DFT results

At the HISS level, a-In-Ga-Zn-O (In:Ga:Zn = 1:1:4) containing an H_i defect (156-atom sample no. 4, Fermi level at the conduction band minimum, against ½H2) (remark: a learned potential made the glass; not checked against measurements) shows an E_form (q = +1, most stable site) of -0.67 eV and a formation energy at the most stable site in charge state -1 (hydride only at charge -1) of -0.29 eV. According to harmonic transition-state theory on RPBE//rev-vdW-DF2, the reaction Ir(EtCp)(chd)* + O* → Ir(EtCp)* + cyclo[CH(O)CHCH2CH2CHCH]* on Ir(111) (chd: 1,3-cyclohexadiene) (remark: the path may rise further; only an estimate, as no saddle converged) has a log10 of the forward rate constant in s⁻¹ at 200 °C, per site at unit coverages of 0.6, a log10 of the forward rate constant in s⁻¹ at 300 °C, per site at unit coverages of 2.9, a log10 of the forward rate constant in s⁻¹ at 400 °C, per site at unit coverages of 4.6 and a log10 of the reverse rate constant in s⁻¹ at 300 °C, per site at unit coverages of -12.9. At the transition-state theory on optB88-vdW//r2SCAN+rVV10 (no better than guessing on published processes) level, the initial uptake of bis(ethylcyclopentadienyl)ruthenium with no inhibitor on bare Mo(110) versus methylated amorphous SiO2 (SiOCH model) with 2.8 Si-CH3 per nm² and 1.4 OH per nm² (precursor at 10 Pa) (remark: r2SCAN+rVV10 missed its lab check on sticking probabilities; first steps on ideal surfaces, not a film's selectivity; one patch of a glass that a learned potential made; the slab may have a lower form; this approach missed its lab check on selectivity; uptake on Mo(110) may be too high; uptake on SiOCH may be too high) shows a lg of the substrate-to-substrate uptake rate ratio, Mo(110) divided by SiOCH, T = 250 °C of 14.7 and a lg of the substrate-to-substrate uptake rate ratio, Mo(110) divided by SiOCH, T = 350 °C of 12.4. At the HSE06 level, O vacancy with added N near the amorphous Al2O3/amorphous InGaZn4O7 interface (2.2 Å into the amorphous InGaZn4O7 from interface 1) (remark: one site in one model) shows a total spin magnetic moment (q = +1) of 2 Bohr magnetons, a N–Zn bond length, the shortest bond of the N atom, in charge state +1 of 2.013 Å, an IAO atomic charge of N for the defect in charge state +1 of -0.89 e and a Hirshfeld spin population of the most spin-polarized atom, N, charge state +1 of 1.40 Bohr magnetons. According to r²SCAN, a substitutional rhodium impurity in carbon in Fd-3m has a Bader charge of the Rh atom in charge state +1 of 0.55 e, a Bader charge of the Rh atom in charge state 0 of 0.49 e and a Bader charge of the Rh atom in charge state -1 of 0.42 e. At the PBEsol level, calcium-doped zinc blende ZnO, 25 at.% on the cation sublattice (stress-free, one quasi-random Zn36Ca12O48 cell) (remark: not checked against measurements) shows an energy difference from the wurtzite phase, E − E_wurtzite of 40.2 meV per formula unit. At the r2SCAN+rVV10 level, the reaction Ca* + AlCl3(g) → [1 Al in Ca's place, with 1 Cl adsorbed]* + CaCl2(g) at a top Ca atom (originally bonded to 5 O) on pristine CaO(100) surface (1.37 nm² cell) (remark: not checked against measurements) shows a ΔE_conv of -1.05 eV. According to r²SCAN, an added gallium atom in amorphous silicon oxycarbide with 9% C and no H (mean over cells' lowest sites) (remark: not checked against measurements; the glass is a bond-switching model; charge or spin leaves the guest in some cells; inside a band) has a charge-state transition level (3+/2+) referenced to the VBM of -0.11 eV. At the r²SCAN level, a free-standing 3.08 nm thick (10-10) film of molybdenum monophosphide in P-6m2 (22 atomic layers, unlike faces with the top one P-terminated, 300 K, current along [0001]) (remark: not checked against measurements) shows a G_ball/W (ΔEF = -0.2 eV) of 25.2 G₀/nm, a G_ball/W (ΔEF = -0.1 eV) of 23.5 G₀/nm, a G_ball/W (ΔEF = +0.1 eV) of 22.4 G₀/nm and a G_ball/W (ΔEF = +0.2 eV) of 21.6 G₀/nm. According to RPBE-D3//r2SCAN+rVV10, EtNH2 adsorbed on hydroxylated monoclinic HfO2(-111), with 2.3 terminal OH and 2.3 bridging OH per nm² (coverage 0.76 per nm², intact) (remark: not checked against measurements) has an adsorption energy (negative if bound) of -1.44 eV. According to r²SCAN, nitrogen at an interstitial site in diamond cubic elemental silicon (charge 0, Cs symmetry, local vibrational mode: the 4th highest of 4, mostly of atoms other than the defect's N) has a kinetic energy fraction of the mode localized on a Si neighbor at 1.76 Å from the defect N of 0.17, a kinetic energy fraction of the mode localized on a Si neighbor at 1.78 Å from the defect N of 0.12 and a kinetic energy fraction of the mode localized on a Si neighbor at 1.73 Å from the defect N of 0.05. According to LAK on r2SCAN geometries, an O atom (bonded to 1 In and 3 Ga; 3.95 Å from the defect) at interstitial H (charge -1; as a hydroxyl; nearest metals Ga at 2.5 Å, In at 2.6 Å, Ga at 2.7 Å, In at 2.7 Å and In at 3.5 Å) in a-In-Ga-O (cation ratio In:Ga = 1:2) (remark: such values missed their lab check; a learned potential made the glass; metals trap two of the electrons, and in HSE06 such forms are almost never as stable as charge +1; includes a lasting rearrangement of the glass; the sign means little, as η is near 1) has a ¹⁷O quadrupole coupling C_Q (eQV_zz/h) of 1.55 MHz. At the PBEsol ΔSCF on r2SCAN+rVV10 geometries level, a C atom (in C2H3O2; bonded to 3 H and C) of reacted acetic acid (split into C2H3O2 (on Zr) and H (on O)) on hydroxylated monoclinic ZrO2(-111), with 4.5 bridging OH per nm² (coverage 0.75 per nm²) (remark: not checked against measurements; other products may be lower) shows a C 1s BE shift (reference: C attached to C and 3 H in AcOH vapor) of -1.53 eV. At the HSE06 level, gold at an interstitial site in indium gallium zinc oxide in P2/m (with its cations ordered, in the lowest form on its migration path) (remark: depends on the cell's size; a rival form or path lies close; not checked against measurements) shows a charge-state +1 relaxation volume, Fermi level pinned to the valence band edge of 28.3 Å3 and a V_rel (q = +1, EF = CBM) of 32.0 Å3. At the LAK on r2SCAN geometries level, a Zn atom (neighbours O at 1.90, 1.92, 2.00 and 2.23 Å; H at 1.76 Å; nearest metal Zn at 2.82 Å; 1.76 Å from the defect) at interstitial H (charge 0; as H on metal; nearest metals Zn at 1.7 Å, Zn at 1.8 Å, Ga at 2.9 Å, Ga at 3.0 Å and In at 3.1 Å) in amorphous phase of In-Ga-Zn-O with 1:4:1 cation stoichiometry (remark: a learned potential made the glass; the structure isn't a minimum in HSE06; the isotropic part lacks core polarization; this form is never the stable one in HSE06) shows a ⁶⁷Zn isotropic hyperfine parameter A_iso of -46.5 MHz, a zinc-67 principal hyperfine parameter A of smallest magnitude of -28.2 MHz, a ⁶⁷Zn hyperfine tensor eigenvalue of second-largest magnitude of -49.6 MHz and a largest-magnitude principal value of the ⁶⁷Zn hyperfine tensor of -61.7 MHz. According to ωB97M-V//ωB97X-D3(BJ), the gas-phase reaction MoO2Br2 + B(OH)(OSiH3)2 → MoO(OB(OSiH3)2)(OH)Br2 (second reactant: a molecular model of boron's hydroxyl; surface modeled: silica) (remark: not checked against measurements) has a ΔH_rxn at 298 K of 0.7 kJ/mol, a reaction Gibbs energy ΔrG at 100 °C and 1 bar of 72.2 kJ/mol, a reaction Gibbs energy ΔrG at 200 °C and 1 bar of 92.1 kJ/mol, a reaction Gibbs energy ΔrG at 300 °C and 1 bar of 111.7 kJ/mol and a reaction Gibbs energy ΔrG at 400 °C and 1 bar of 131.3 kJ/mol. At the ωB97M-V//ωB97X-D3(BJ) level, anion dissociation (POBr2⁻ → PBr2 + O⁻, gas phase) (remark: not checked against measurements) shows a D(0 K) of 7.17 eV. According to CCSD(T)//PBE0-D3(BJ), the gas-phase reaction VCp2 → VCp + Cp (remark: not checked against measurements) has a bond dissociation enthalpy, ΔH_298 of 508.0 kJ/mol. At the HSE06 on r2SCAN+rVV10 geometries level, wurtzite AlN with 8.33% Sc on the cation sublattice (stress-free, one quasi-random Al44Sc4N48 cell) (remark: this method missed its lab check) shows a computed energy band gap (counting any defect levels) of 5.5 eV. According to r2SCAN+rVV10, a gain peak (mostly the O-H stretch of weakly hydrogen-bonded OH bonded to Si) in the infrared difference spectrum (after less before, reacting groups only, field normal to the surface, 20 cm-1 line width) of the step O-H* + SiMe3Cl → O-SiMe3* + HCl on SiO2 (amorphous, surface OH: 4.1 nm⁻²) (1.5 nm² cell) (remark: such values missed their lab check in r2SCAN+rVV10; one small patch, and a learned potential made the glass; the product may have lower forms) has a harmonic frequency of 3780 1/cm. According to r2SCAN+rVV10, the reaction C2H5O* + H* → EtOH at a full inhibitor layer of ethanol (bound by EtOH + OH* → C2H5O* + H2O; 3.4 per nm²) on model native oxide of W: a-WO3, 4.1 OH nm⁻² (1.46 nm² cell) (remark: may be too low, as electrons probably enter the slab's coarsely sampled conduction band; one patch of a glass that a learned potential made) has a qB(reacting W, TS) from Bader charge analysis of 3.12 e and a qB(reacting H, TS) from Bader charge analysis of 0.65 e. According to harmonic transition-state theory on r2SCAN+rVV10//rev-vdW-DF2, the reaction Ir(acac)2* → Ir(acac)* + acac* on Si-terminated IrSi(011) (axes b < a < c) (acac: acetylacetonate) (remark: the same calculation in rev-vdW-DF2 missed its lab check on barriers) has a log10 of the rate constant of the forward reaction in s⁻¹ at 200 °C of 6.0, a log10 of the rate constant of the forward reaction in s⁻¹ at 300 °C of 7.2, a log10 of the rate constant of the forward reaction in s⁻¹ at 400 °C of 8.1 and a log10 of the reverse rate constant in s⁻¹ at 300 °C, per site at unit coverages of 4.3. At the RPBE on r2SCAN geometries level, Mo_Ti in a-TiB2 (mean over sites) (remark: not checked against measurements; a learned potential made the glass; some hops differ from the host atom's; sites were chosen for an easy hop of the host's atom) shows a solute–vacancy binding energy for an adjacent Ti vacancy (positive = attraction) of 0.01 eV and a vacancy-mechanism activation energy referenced to Ti self-diffusion, ΔEm − Eb with Eb positive for attraction of 0.68 eV. According to PBEsol on HSE06 geometries, the complex formed by hydrogen at an interstitial site and an oxygen vacancy in hexagonal germanium(IV) oxide (charge 0, spin 1/2, about C1 symmetry, nucleus: Ge with 3 O at 1.79 to 1.81 Å, with the most spin) (remark: this charge is never the stable one; the isotropic part lacks core polarization) has a ⁷³Ge isotropic HF parameter a of -606 MHz and an anisotropic ⁷³Ge hyperfine coupling constant b (A∥ = a + 2b) of -10.1 MHz. According to LDA, wurtzite AlN co-doped with Ca (25% of cation sites) and Ta (12.5% of cation sites) (stress-free, one quasi-random Al30Ca12Ta6N48 cell) has a c-axis longitudinal acoustic velocity with piezoelectric stiffening of 6.55 km/s. At the PBE0-D3(BJ)//ωB97X-D3(BJ) level, F-atom loss on electron ionization of gaseous CF3OCF=CF2 (products: CF3OCCF2⁺ + F + 2 e⁻) (parent molecule: perfluoro(methyl vinyl ether)) shows a thermochemical onset at 0 K of 14.09 eV. According to harmonic transition-state theory on RPBE//rev-vdW-DF2, the surface reaction MoO(OH)_ads → MoO2_ads + H_ads on single-crystal Mo(111) has a log10 of the rate constant of the forward reaction in s⁻¹ at 200 °C of 6.5, a log10 of the rate constant of the forward reaction in s⁻¹ at 300 °C of 7.7, a log10 of the rate constant of the forward reaction in s⁻¹ at 400 °C of 8.5 and a log10 of the reverse rate constant in s⁻¹ at 300 °C, per site at unit coverages of 1.8. At the PBEsol + Boltzmann transport level, strontium silver germanide (SrAg2Ge2) in I4/mmm (remark: the same calculation in r2SCAN missed its lab check) shows a λa at 295 K, electron mean free path from (ρλ)_a/ρph,a of 11.9 nm, an electron mean free path λ along c at 295 K, from the ρλ product and the phonon-limited resistivity of 13.4 nm, a current-weighted electron mean free path along the a axis at 295 K of 12.6 nm and a c-axis electron mean free path at 295 K (current-weighted average) of 13.6 nm. At the r2SCAN+rVV10 level, adsorbed TMA on clean copper (110) (coverage 0.93 per nm², intact) (remark: this method missed its lab check; counts from the monomer, though the vapour can be largely dimers) shows an adsorption energy (negative if bound) of -1.88 eV. According to PBEsol on HSE06 geometries, interstitial Fe in zinc-blende SiGe in F-43m (an ordered alloy, charge 0, spin 1, about Td symmetry, nucleus: Ge with 4 Si at 2.40 Å, 4.8 Å from the atom with the most spin, mean of 4 alike) (remark: the isotropic part lacks core polarization) has a ⁷³Ge isotropic HF parameter a of 3.42 MHz and an anisotropic ⁷³Ge hyperfine coupling constant b (A∥ = a + 2b) of -0.11 MHz. At the r2SCAN+rVV10 level, a single W adatom on Ru(0001) with Al in a quarter of its top layer (remark: this method missed its lab check on metal adatoms; the slab's magnetism may be an artefact; the added element's arrangement is assumed) shows an adatom binding energy relative to the free atom (negative = bound) of -6.794 eV. According to B2GP-PLYP-D3(BJ)//ωB97X-D3(BJ), the gas-phase dissociative ionization e⁻ + AlMe2(OH2) → AlMe2⁺ + H2O + 2 e⁻ (remark: not checked against measurements) has a thermochemical onset at 0 K of 6.59 eV.